r²SCAN+rVV10 run on BaMg2N2 (P-3m1), neutral Ba vacancy, Ba-rich finished: ΔEf = 3.82 eV
r2SCAN run on cubic Ge₇Si (No. 215) finished: ΔHf = 0.00 eV per atom